Calculated properties

| Crystal | Space group | System | Functional | Remark | Result |
|---|---|---|---|---|---|
| pristine Rh(111) | - | surface Rh atom (bonded to 9 Rh, and to Si of the adsorbate; 0.1 Å above the adsorbate-free surface's top heavy atom) beside intact adsorbed SiH2, areal coverage of 1.01 per square nanometer | RPBE ΔSCF on r2SCAN+rVV10 geometries | its lab check passed, but had no case like this; partly dissociated, with a bond stretched by over 18%; at best metastable, as a reacted form is lower | Rh 3d5/2 core-level binding energy (CLBE, Fermi-level reference, aligned to one measured peak) 306.96 eV; Rh 3d5/2 CLS relative to the substrate component -0.26 eV |
| a free-standing (001) film of 6 cation layers cut from polar orthorhombic (Pca21) ZrO2 | - | polar axis c, 1×2 cell, with 2 × (OH⁻ added on the positive face and H⁺ added on the negative face), doped with 1 La for Zr and 1 F for O per 53 Å² cell, dopants in the middle layers | r2SCAN on r2SCAN+rVV10 geometries | not checked against measurements; includes a rearrangement of a face | La incorporation energy from hexagonal La2O3 and HF with monoclinic ZrO2 and H2O formed -0.999 eV per La |
| amorphous Ta2O5 surface at a coverage of 4.7 OH per nm² | - | C atom (in C7H12NOZr; bonded to 3 H and N; one of 2 alike) of the adsorbed product of the step O-Zr(C5H5)(NMe2)2* + H2O → O-Zr(C5H5)(NMe2)(OH)* + HNMe2 (earlier: ZrCp(NMe2)3 binds at O-H and loses NMe2 as HNMe2), areal coverage of 0.79 per square nanometer | PBEsol ΔSCF on r2SCAN+rVV10 geometries | its lab check passed, but had no case like this; one small patch, and a learned potential made the glass; the surface is metastable, as it has a lower form; the product may have lower forms | C 1s BE (vs. E_vac of the adsorbate-free surface, one-point calibration to experiment) 290.42 eV |
| Si0.5Ge0.5(100)-(2×1), with one H on each dimer atom, then modified (added O: 6.5 per nm²) | - | recoil ejection of O from the surface, kick along the outward normal to the O atom, which has 2 O-Si bonds to the surface and lies 1.21 Å below the highest atom, 1.22 nm² cell at 0 K, one trajectory after a recoil of 12.02 eV | r2SCAN molecular dynamics | - | potential energy change at 71.88 fs 9.21 eV; potential energy change at 99.82 fs 9.98 eV |
| Cu6Sn5 | C2/c | η′-phase structure, axes b < c < a, β = 98°, in shear on (100) along [010], other stresses relaxed | r2SCAN | not checked against measurements; earlier instabilities weren't tested | engineering shear strain at peak shear stress 19 % |
| densified a-SiO2 | - | reaction Si-O + H2 → Si-H + H-O of one molecule with one Si-O bond, for one representative 1.63 Å Si–O bond, attacked Si coordinated by 4 O, leaving O by 2 Si, Si–O–Si angle 131° | rev-vdW-DF2 on r2SCAN+rVV10 geometries | not checked against measurements; the glass is a bond-switching model | E(pre-reaction complex) − E(empty glass) − E(free molecule) 0.02 eV |
| reaction MoCp(CO)2(NO)* → Mo(CO)2(NO)* + (Cp)* on Mo(110) precovered with 9.1 CO per nm² | - | supercell area of 1.75 nm² | r2SCAN+rVV10//rev-vdW-DF2 | the same calculation in rev-vdW-DF2 missed its lab check on clean surfaces' barriers; a lower path may have been missed; any barrier to entering the layer is left out; only an estimate, as no saddle converged | transition-state level on the energy profile, with the gas-phase reactant as zero -0.75 eV |
| hexagonal GaN | - | Si_Ga–Mn_Ga complex, charge 0, spin 5/2, about Cs symmetry, nucleus: Ga with 4 N at 1.90 to 2.03 Å, 3.17 Å from the atom with the most spin, mean of 2 alike | HSE06 | the isotropic part lacks core polarization | isotropic hf interaction constant a of ⁶⁹Ga 9.05 MHz; anisotropic part (A∥ − a_iso)/2 of the ⁶⁹Ga hyperfine interaction 0.62 MHz |
| gas-phase dissociative electron attachment e⁻ + BMe2(tBu) → BMe(tBu) + CH3⁻ | - | - | PBE0-D3(BJ)//ωB97X-D3(BJ) | not checked against measurements | thermochemical threshold Eth(0 K) 4.35 eV |
| Si(100)(2×1) with two Cl atoms per dimer (one on each Si) | - | etch step (*Si)2(*SiCl)CCl + Cl2(g) → (*Si)2CCl2 + *SiCl2 (Cl2 breaking the C-Si dimer bond; C in place of the reacting Si atom), cell area 1.18 nm² | r2SCAN+rVV10 | - | ΔZPE_ads (before reaction) 0.02 eV; ZPE correction to the reaction energy (separated reactants → product) 0.06 eV |
| amorphous In-Ga-Zn oxide (In:Ga:Zn = 2:1:2) | - | In atom (bonded to 5 O at 2.08 to 2.27 Å), defect-free, quenched sample 7 | LAK on r2SCAN geometries | such values missed their lab check, which had only other elements; a learned potential made the glass | quadrupole coupling constant C_Q of ¹¹⁵In 128 MHz |
| Mg on Ti's site in amorphous TiB2 | - | mean over sites | RPBE on r2SCAN geometries | not checked against measurements; a learned potential made the glass; other atoms move most in some hops; some hops end in hardly any well; sites were chosen for an easy hop of the host's atom | Em into a neighbouring V_Ti 0.75 eV; vacancy-mechanism activation energy referenced to Ti self-diffusion, ΔEm − Eb with Eb positive for attraction -1.05 eV |
| fluorinated (110)-oriented rutile SnO2 with a surface fluorine concentration of 9.3 atoms nm⁻² | - | reaction Sn(HCOO)2* + F* + HCOOH(g) → Sn(HCOO)3* + HF(g) at a top Sn atom (originally bonded to 5 O and 1 F), 1.29 nm² supercell | ωB97M-V//r2SCAN+rVV10 | not checked against measurements; a state may be metastable; sensitive to the slab's thickness | ΔE_uptake of the ligand 0.27 eV |
| 2H-MoS2 | - | C_S, total spin moment of 0 μB in the 0 charge state and 1 μB in the -1 charge state | HISS | such values missed their lab check | 0 K emission peak width (FWHM) for capture of a VBM hole by the -1 charge state 0.14 eV |
| cubic CoSi | P213 | P_i, P replaces Si, displaced Si sits on a Co site, displaced Co goes off-lattice (lowest-energy site), 6 Co/2 Si neighbours, vs. gas-phase P2 | PBEsol on rescaled r2SCAN geometries | not checked against measurements | solution energy E_sol excluding zero-point energy 4.36 eV; solution energy with zero-point vibrational energy (ZPVE) evaluated at the r2SCAN level 4.41 eV |
| amorphous mixed oxide of indium, gallium and zinc in the atomic proportions 1:3:6 | - | Zn atom (bonded to 4 O at 1.96 to 2.02 Å), pristine, quenched model 8 | r2SCAN with semicore states | such values missed their lab check; a learned potential made the glass | ⁶⁷Zn quadrupole coupling constant (C_Q) 34.7 MHz |
| zinc-blende InP | F-43m | N on P's site next to O on P's site, charge -1, C1 but nearly Cs symmetry, local vibrational mode: the 3rd highest of 5 | HSE06 at r2SCAN's lattice | - | harmonic mode frequency ω (64-site supercell, Brillouin zone sampled at one point) 439 1/cm |
| pristine Pt(111) | - | O atom (bonded to 3 Pt of the surface) of adsorbed atomic O, areal coverage of 0.94 per square nanometer | r2SCAN on r2SCAN+rVV10 geometries | - | Bader charge on O in the ground state -0.71 e; Bader atomic charge q(O) in the core-hole final state, hole charge counted -0.60 e; Bader electrons gained by the adsorbate upon core-hole creation (overestimates the charge transfer) 0.89 |
| C | Fd-3m | Na on C's site, net spin 2 μB at charge -1 and 1 μB at charge -2 | r2SCAN | the spin is unsure; this method missed its lab check | E(-/2-) - E_VBM 3.58 eV; E_CBM - E(-/2-) 0.78 eV |
| amorphous In-Ga oxide (In:Ga = 2:1) | - | O atom (of a hydroxyl; neighbours Ga at 1.86 Å (which has 5 O), In at 2.16 Å (5 O); H at 1.026 Å; 1.03 Å from the defect) at interstitial H (charge +1; as a hydroxyl; nearest metals In at 2.3 Å, Ga at 2.4 Å, Ga at 2.7 Å, In at 3.0 Å and In at 3.2 Å), 1 eV broadening, energy scale calibrated to ZnO's measured peak | LAK with a full core hole on r2SCAN geometries | such values missed their lab check; a learned potential made the glass | photon energy at which the O K-edge absorption cross section first reaches 0.25 Mb 533.31 eV; O K-edge XAS intensity-weighted average energy (IWAE, 528–548 eV) 539.64 eV; photon energy of the 1st of 2 absorption maxima at the oxygen K edge 535.1 eV; position of the 2nd of 2 oxygen K-edge absorption peaks 539.3 eV |
| transfer of one hydrogen atom from (CH3)2NNH2* to the surface, leaving CH3N(CH2)NH2*, on Ru(0001) initially covered with 1.9 Cp rings/nm² | - | supercell area of 1.59 nm² | harmonic transition-state theory on RPBE//rev-vdW-DF2 | any barrier to entering the layer is left out; may be too fast, as any rise to the separated fragments isn't counted | log10 of the reactive sticking probability at 300 °C, assuming no blocking by the layer -13.8 |
| m-HfO2(001) on a-SiO2 | - | O atom (bonded to 3 Hf at 2.02 to 2.09 Å; 2.5 Å from the defect's centre; 3.3 Å into the monoclinic HfO2 from the interface) at an O vacancy (charge -1; spin moment 1 μB; 2.5 Å into the monoclinic HfO2 from the interface) in a stack | PBEsol ΔSCF on HSE06 geometries | atoms' shifts narrowly missed their lab check; one small model of the interface | O 1s binding-energy shift excluding final-state screening, vs. the same atom with no defect -0.14 eV; final-state relaxation contribution to the O 1s BE shift vs. the same atom with no defect -0.13 eV |
| orthorhombic Si2N2O | Cmc21 | Sc_Si, energetically preferred configuration in each charge state | HSE06 | the supercell may bias an open shell's anisotropy; not checked against measurements | rate of change of formation energy with (001) in-plane biaxial tensile strain at charge 0 -197 meV/%; dE_f/dε (uniaxial stress ∥ [100], tensile ε > 0, q = 0) -127 meV/% |
| amorphous mixed oxide of indium, gallium and zinc in the atomic proportions 2:3:1 | - | O atom (bonded to 2 In and 1 Zn; 2.99 Å from the defect) at interstitial H (charge +1; as a hydroxyl; nearest metals Ga at 2.3 Å, Zn at 2.5 Å, In at 2.6 Å, Ga at 3.0 Å and In at 3.2 Å) | r2SCAN | not checked against measurements; a learned potential made the glass; without the cell's charged background, about 0.2 eV higher per unit of positive charge; with the core hole its sign may differ | initial-state O 1s core-level binding energy shift relative to the O average in the defect-free film -0.28 eV; change in the atom's initial-state O 1s binding energy on introducing the defect -0.15 eV |
| Al at the coincidence interface of Ir(111) with Al-terminated α-Al2O3(0001) | - | most stable site, one solute atom per 0.77 nm², matched at 3:1 surface cells, rotated by 30°, Al2O3 strained by -1.1% and -1.1% | r2SCAN | an idealized interface, with no sites tried inside the Al2O3 | nearest O neighbour distance from the Al solute 1.82 Å; nearest Ir neighbour distance from the Al solute 2.46 Å; Q_Bader(Al solute) 2.46 e; volume of the Voronoi polyhedron around the Al solute 9.9 Å^3 |
| orthorhombic NiSi | Pnma | Ge-O pair (Ge on Si's site and O off-centre on a vacant Ni site), MnP-type lattice, 96-site simulation cell, pair at r = 2.95 Å, nominal site separation 2.26 Å, coordination shells share no host atoms, 3 Si around O | PBEsol on rescaled r2SCAN geometries | not checked against measurements; may include binding to the vacancy beside O | binding energy (positive for attraction) 0.270 eV |
| O-deficient orthorhombic Pca2_1 ZrO2 with uncompensated vacancies on 1.56% of the O sites | - | (111) film, in-plane strain +2% (biaxial), Zr32O63 cell, uniform P → −P via Pbcm, O ions crossing cation planes | HSE06 on r2SCAN+rVV10 geometries | not checked against measurements | ferroelectric switching barrier 177.6 meV per formula unit |
| amorphous In-Zn oxide (In:Zn = 1:3) | - | O atom (neighbours Zn at 1.89 Å (which has 4 O), In at 2.06 Å (4 O), In at 2.30 Å (6 O), Zn at 2.43 Å (5 O)), defect-free, quenched sample 7, 1 eV broadening, energy scale calibrated to ZnO's measured peak | LAK with a full core hole on r2SCAN geometries | not checked against measurements; a learned potential made the glass | cross section at the 1st of 4 maxima in the O K-edge NEXAFS spectrum 0.93 Mb; X-ray absorption cross-section σ at the 2nd of 4 O K-edge peaks 0.63 Mb; oxygen K-edge X-ray absorption cross section at peak 3 of 4 0.43 Mb; O K-edge absorption cross section at the 4th of 4 peaks 0.40 Mb |
| monoclinic HfO2 | - | Ta_i, charge +3, atom: O with 3 Hf at 2.18 to 2.24 Å, 1 Ta at 2.25 Å and 1 O at 2.62 Å, 2.3 Å from the defect | HSE06 ΔSCF on r2SCAN geometries | such values missed their lab check; the ground state's spin is unsure | O 1s XPS chemical shift vs. the equivalent site in the defect-free crystal 0.83 eV; ΔEB(O 1s) relative to the perfect-crystal O site average 1.09 eV |
| bare hexagonal La2O3(0001) | - | ordered monolayer of the thiol C8H18S (R-SH → RS* + H*, R = octyl, H* on a surface anion) | r2SCAN+rVV10 on rev-vdW-DF2 geometries | not checked against measurements; a small difference, which magnifies errors; at one density or more, includes a rearrangement of the surface | differential reaction energy per molecule from 2.99 to 3.74 molecules/nm² (negative = favorable) -3.3 eV; differential reaction energy per molecule from 3.74 to 4.99 molecules/nm² (negative = favorable) -0.3 eV |
| atomic P on the Si-terminated Mo3Si(110) surface | - | 1.5 P atoms/nm², most stable site | RPBE on rescaled rev-vdW-DF2 geometries | the same calculation in rev-vdW-DF2 missed its lab check on pure metals | reaction energy ΔE of PH3(g) → P(ads) + 3/2 H2(g) (ΔE < 0 exothermic) -0.95 eV |
| oxygen vacancy with 2 incorporated hydrogen atoms near the interface of amorphous Hf0.5Zr0.5O2 on amorphous SiO2 | - | distance from interface 1 into the amorphous Hf0.5Zr0.5O2: 1.2 Å | HSE06 | one site in one model; not checked against measurements | energy released on binding 2 free H atoms, for EF = E_CBM of amorphous Hf0.5Zr0.5O2 2.14 eV |